compound; system; functional; remark; optical hole mass with E_F shifted rigidly in the undoped host bands to give the same hole count [m_e]; unscreened plasma energy E_p for an equal density of holes in the frozen band structure of the undoped crystal [eV]
Fd-3m Si with [Tl_Si] = 1.5×10²¹ cm⁻³ (3.12% of lattice sites); periodic dopants in charge state q = 0, undoped lattice parameters from r2SCAN, w/o SOC; LAK on r2SCAN geometries; the same calculation in HSE06 missed its lab check; 0.409; 2.29